- 4H-SiC [P6_3mc], C-site Ga, polytype 4H, hexagonal C lattice position, uncharged, 1 unpaired e⁻, defects at 1E20/cm³, mean over directions: r2SCAN + T-matrix and Boltzmann transport (remark: this method missed its lab check; leaves out scattering by the defect's spin or reorientation; rough, as its electronic state depends on the k-points) relative lowering of the 300 K lattice thermal conductivity 70 %, additional thermal resistivity at 300 K 5.4 m K/kW
- cubic C [Fd-3m], substitutional Mo, 1E20 defects/cm3 of charge +2, Mo relaxes away from the ideal site, phonon scattering by carriers not included: HSE06 (partly with r2SCAN force constants) + T-matrix and Boltzmann transport (remark: the same calculation in r2SCAN missed its lab check on dopants that give free carriers; from a small supercell, whose images affect the defect strongly) relative lowering of the 300 K lattice thermal conductivity 83 %, additional thermal resistivity at 300 K 1.9 m K/kW
- rhombohedral ZnInGaO4 [R3m], O-site As, ordered model, O site with 1 Ga and 3 Zn neighbors, q = -1, defect density 1e20 cm⁻³, without phonon-carrier scattering, isotropic average: r2SCAN + T-matrix and Boltzmann transport (remark: this method missed its lab check on dopants that give free carriers; the defect's scattering is probably a little low; the change in the bonds probably reaches beyond the atoms calculated; the real, disordered material conducts heat much less well; probably a little high, from the phonon mesh) relative lowering of the 300 K lattice thermal conductivity 29 %, additional thermal resistivity at 300 K 17 m K/kW
- zinc-blende GeSi, Si-site Mg, ordered configuration, charge state 0, spin S = 2/2, n_def = 1 × 10²⁰ cm⁻³: PBEsol (partly with r2SCAN force constants) + T-matrix and Boltzmann transport (remark: the same calculation in r2SCAN missed its lab check; leaves out scattering by the defect's spin or reorientation; the change in the bonds probably reaches beyond the atoms calculated; rough, as its electronic state depends on the k-points; the real, disordered material conducts heat much less well) relative lowering of the 300 K lattice thermal conductivity 66 %, additional thermal resistivity at 300 K 18 m K/kW
- GaSb, vacancy on Sb's site, q = +1, n_def = 1 × 10²⁰ cm⁻³, no scattering by free carriers: r2SCAN + T-matrix and Boltzmann transport (remark: this method missed its lab check on dopants that give free carriers; the defect's scattering is probably a little low; a lower structure may have been missed; this charge state may not be the stable one) relative lowering of the 300 K lattice thermal conductivity 73 %, additional thermal resistivity at 300 K 76 m K/kW
- ZnO, C interstitial, q = +1, S = 1/2, no electron-phonon scattering, defect density 1e20 cm⁻³, orientational average: PBEsol (partly with r2SCAN force constants) + T-matrix and Boltzmann transport (remark: the same calculation in r2SCAN missed its lab check on dopants that give free carriers; the defect's scattering is probably a little low; leaves out scattering by the defect's spin or reorientation; from a small supercell, whose images affect the defect strongly; rough, as an atom is too loosely held to be harmonic) relative lowering of the 300 K lattice thermal conductivity 36 %, additional thermal resistivity at 300 K 12 m K/kW
- AlN, Al-site Zr, charge state -1, 2 unpaired electrons, free-carrier scattering neglected, defect concentration 1 × 10²⁰ cm⁻³, directionally averaged: HSE06 (partly with r2SCAN force constants) + T-matrix and Boltzmann transport (remark: the same calculation in r2SCAN missed its lab check on dopants that give free carriers; the defect's scattering is probably a little low; leaves out scattering by the defect's spin or reorientation; from a small supercell, whose images affect the defect strongly) relative lowering of the 300 K lattice thermal conductivity 66 %, additional thermal resistivity at 300 K 5.8 m K/kW
- bixbyite In2O3, In-site B, 1×10²⁰ cm⁻³ of B_In defects with charge +2, C2 host site, relaxed off-site configuration, phonon scattering by free carriers ignored: PBEsol (partly with r2SCAN force constants) + T-matrix and Boltzmann transport (remark: the same calculation in r2SCAN missed its lab check on dopants that give free carriers; the defect's scattering is probably a little low) relative lowering of the 300 K lattice thermal conductivity 28 %, additional thermal resistivity at 300 K 30 m K/kW
- MgO [Fm-3m], Ti on Mg's site, charge +1, 1 unpaired electron, no free-carrier scattering, 1e20 defects/cm³: r2SCAN + T-matrix and Boltzmann transport (remark: this method missed its lab check on dopants that give free carriers; the defect's scattering is probably a little low; leaves out scattering by the defect's spin or reorientation) relative lowering of the 300 K lattice thermal conductivity 11 %, additional thermal resistivity at 300 K 2.2 m K/kW
- alpha-Al2O3 [R-3c], interstitial N, charge +3, no free-carrier scattering, 1e20 defects/cm³, averaged over directions: HSE06 (partly with r2SCAN force constants) + T-matrix and Boltzmann transport (remark: the same calculation in r2SCAN missed its lab check on dopants that give free carriers; the defect's scattering is probably a little low) relative lowering of the 300 K lattice thermal conductivity 28 %, additional thermal resistivity at 300 K 11 m K/kW
- beta-Ga2O3, Ga-site Au, neutral defects on octahedrally coordinated Ga sites at 1×10²⁰ cm⁻³, orientation-averaged: HSE06 (partly with r2SCAN force constants) + T-matrix and Boltzmann transport (remark: the same calculation in r2SCAN missed its lab check; probably a little high, from the phonon mesh) relative lowering of the 300 K lattice thermal conductivity 18 %, additional thermal resistivity at 300 K 14 m K/kW
- β-Si3N4 [P63/m], interstitial Fe, neutral, 2 unpaired electrons, 1e20 defects/cm³, averaged over directions: HSE06 (partly with r2SCAN force constants) + T-matrix and Boltzmann transport (remark: the same calculation in r2SCAN missed its lab check; leaves out scattering by the defect's spin or reorientation; may not be converged in the phonon mesh; this method makes the pure crystal's conductivity far too high; a defect's relative effect may be much too large) relative lowering of the 300 K lattice thermal conductivity 41 %
- m-HfO2, O-site As, mean over crystal directions, 1×10²⁰ cm⁻³ defects of net charge +5, arsenic displaced on relaxation to a quasi-interstitial position by the empty threefold oxygen site, scattering by free electrons and holes omitted: PBEsol (partly with r2SCAN force constants) + T-matrix and Boltzmann transport (remark: the same calculation in r2SCAN missed its lab check on dopants that give free carriers; the defect's scattering is probably a little low; the host's anharmonic force constants fit less well than usual) relative lowering of the 300 K lattice thermal conductivity 36 %, additional thermal resistivity at 300 K 44 m K/kW
- B3 AlP, Zn interstitial, q = +2, n_def = 1 × 10²⁰ cm⁻³, no scattering by free carriers: r2SCAN + T-matrix and Boltzmann transport (remark: this method missed its lab check on dopants that give free carriers; the defect's scattering is probably a little low) relative lowering of the 300 K lattice thermal conductivity 59 %, additional thermal resistivity at 300 K 13 m K/kW
- GaN, Zn interstitial, direction-averaged, at a neutral defect density of 1e20 cm^-3: r2SCAN + T-matrix and Boltzmann transport (remark: this method missed its lab check) relative lowering of the 300 K lattice thermal conductivity 58 %, additional thermal resistivity at 300 K 5.9 m K/kW